{"formula": "the gas-phase dissociative ionization e⁻ + MnO2F → MnO2 + F⁺ + 2 e⁻", "xc": "ωB97M-V//ωB97X-D3(BJ)", "remark": "not checked against measurements; a ground state's spin is unsure", "0 K thermochemical limit for the reaction [eV]": 21.69}
{"formula": "the gas-phase reaction Al(NEt2)3 → Al(NEt2)2 + NEt2", "xc": "CCSD(T)//PBE0-D3(BJ)", "remark": "not checked against measurements", "bond strength as the dissociation enthalpy at T = 298 K [kJ/mol]": 386.0}
{"formula": "reduced-density amorphous InGaZnO4 (ρ = 5.24 g cm⁻³)", "case": "O atom (of a hydroxyl; neighbours Ga at 2.02 Å (which has 5 O), In at 2.18 Å (5 O); H at 1.002 Å; 1.0 Å from the defect) at interstitial H (charge -1; as a hydroxyl; nearest metals Ga at 2.5 Å, In at 2.6 Å, In at 2.9 Å, Ga at 2.9 Å and In at 3.0 Å)", "xc": "LAK ΔSCF on r2SCAN geometries", "remark": "a learned potential made the glass; metals trap two of the electrons, and in HSE06 such forms are almost never as stable as charge +1; includes a lasting rearrangement of the glass; without the cell's charged background, about 0.2 eV higher per unit of positive charge", "O 1s core-level binding energy shift relative to the O average in the defect-free film [eV]": 0.82}
{"formula": "aqueous cleavage of the Si-O bond of Si(CH=CH2)(OH)2-OSiH3 (a cluster model of a low-k film or a silane's monolayer) by H3PO4", "case": "3 extra explicit H2O, [etchant] = 1 M, associative pathway", "xc": "PBE0-D3(BJ)/SMD//B3LYP-D4", "remark": "this method missed its lab check; in ωB97M-V/SMD it lies below a neighboring minimum, so is no barrier from that side", "TS3 free energy vs. free reactants (Si-O bond rupture, 25 °C) [kJ/mol]": 67.8}
{"formula": "gaseous WOF⁻", "case": "triplet, anion of: fluorooxotungsten", "xc": "ωB97X-D3(BJ)", "remark": "a ground state's spin is unsure", "R_W–O [angstrom]": 1.728, "R_W–F [angstrom]": 1.953, "F–W–O angle [°]": 164}
{"formula": "MoOI3(ads) → MoI3(ads) + O(ads) on Si-terminated tetragonal MoSi2(112)", "xc": "r2SCAN+rVV10//rev-vdW-DF2", "remark": "this method puts whole depositions too far uphill", "ΔE_rxn (species adsorbed separately) [eV]": -0.79}
{"formula": "gas-phase reaction GaEtCl2 → GaCl2 + Et", "xc": "ωB97M-V//PBE0-D3(BJ)", "remark": "not checked against measurements", "bond strength as the dissociation enthalpy at T = 298 K [kJ/mol]": 296.2, "reaction Gibbs free energy at 298 K and 1 bar [kJ/mol]": 242, "reaction Gibbs free energy at 500 K and 1 bar [kJ/mol]": 204, "reaction Gibbs free energy at 700 K and 1 bar [kJ/mol]": 167}
{"formula": "wurtzite Zn0.67Mg0.33O with Al on 4.17% of the cation sites and compensating vacancies on 2.08% of the cation sites", "case": "stress-free, one quasi-random Zn29Mg16Al2O48 cell", "xc": "DFT-LDA", "remark": "not checked against measurements", "kt2 (electromechanical coupling) [%]": 13.4}
{"formula": "amorphous SiO2 surface with 4.1 OH nm⁻²", "case": "etch step (*O)SiF3 + HF(g) → *OH + SiF4(g) (HF breaking the last Si-O back bond, with a neighbouring group of the surface as the proton's relay; once the site has reacted with 2 HF), reactant-state bonds at one Si centre: r(Si–F) = 1.56/1.57/1.57 Å, r(Si–O) = 1.60 Å, cell area = 1.45 nm²", "xc": "ωB97M-V//r2SCAN+rVV10 with a CCSD(T) cluster correction", "remark": "not checked against measurements; one patch of a glass that a learned potential made; one site of one small amorphous model; the surface is metastable, as it has a lower form", "ΔE_ads before reaction (negative if bound) [eV]": -0.56, "reaction energy from the separated reactants to the separated products [eV]": -0.18, "E(adsorbed products) − E(separated reactants) [eV]": -0.46, "energy change on desorption of the gaseous product [eV]": 0.27}
{"formula": "Ni(CH3)Cl* + H* -> NiCl* + CH4* on Al/Ni-terminated NiAl (110)", "xc": "r2SCAN+rVV10//rev-vdW-DF2", "remark": "this method puts whole depositions too far uphill", "ΔE_rxn (species adsorbed separately) [eV]": 0.00}
{"formula": "hydroxylated monoclinic HfO2 (001) facet with 7.6 μ-OH groups per nm²", "case": "surface O atom (bonded to 2 Hf, and to Si of the adsorbate; accepting an H bond from O; 0.1 Å below the adsorbate-free surface's top heavy atom) beside reacted SiMe3Cl (split into C3H9Si (on O) and Cl (on Hf)), coverage 0.95 × 10¹⁴ cm⁻²", "xc": "r2SCAN+rVV10", "remark": "other products may be lower", "distance from O to its nearest bonded Hf neighbour [angstrom]": 2.10, "longest O–Hf bond [angstrom]": 2.23, "O–Si bond length to the adsorbate [angstrom]": 1.71, "H···A distance as acceptor A in O–H···A [angstrom]": 2.27}
{"formula": "α-tin monoxide", "case": "point defect Nb_{Sn}", "xc": "HSE06 + a hydrogenic model with r2SCAN's band mass", "remark": "an unsure finite-size correction; less sure for a partly filled d or f shell; this method missed its lab check", "(0/+) charge transition level above the VBM [eV]": 0.33, "(0/+) charge transition level below the CBM [eV]": 0.01}
{"formula": "Ni at the (310)[001] Σ5 STGB of bcc Mo", "case": "substitutional solute on the Mo site, 6.37 atoms nm⁻²", "xc": "r2SCAN + Landauer transport", "remark": "this method missed its lab check on pure metals' clean boundaries; the solute changed the boundary's structure", "segregation-induced change in GB specific resistance [fΩ m²]": 0.239, "RA [fΩ m²]": 0.905, "mean electron reflectance [%]": 52.6, "areal Landauer conductance [×10¹⁵ S/m²]": 0.5816}
{"formula": "aqueous equilibrium [GeCl3(OH)2]⁻ + Cl⁻ + H⁺ ⇌ [GeCl4(OH)(H2O)]⁻", "xc": "ωB97M-V/SMD//B3LYP-D4 with 12 explicit outer waters", "remark": "not checked against measurements, and ωB97M-V/SMD's mean absolute error on binding constants is 1.8 log units", "logarithmic equilibrium constant log K at 25 °C": -3.9, "Δ_rG⦵(25 °C) [kJ/mol]": 22.1}
{"formula": "Ru(C2H5)Cl(CO)3 adsorbed on Ru(0001)", "xc": "r2SCAN+rVV10//rev-vdW-DF2", "remark": "the same calculation in rev-vdW-DF2 missed its lab check; a ligand is bound by another atom than usual", "formation energy (reference states: Ru(s), CH4(g), H2O(g), HCl(g), H2(g)) [eV]": 3.86}
{"formula": "interstitial H in amorphous In-Ga-Zn oxide (In:Ga:Zn = 2:2:1)", "case": "charge +1, as a hydroxyl whose O is bonded to Ga at 1.89 Å, In at 2.17 Å, with the next O 1.72 Å from H", "xc": "r2SCAN meta-GGA", "remark": "a learned potential made the glass; this method's wavenumbers just missed their lab check", "harmonic O-H stretching frequency [cm-1]": 3140, "length of the O–H bond [angstrom]": 0.994, "net atomic charge of H from Bader analysis [e]": 0.62}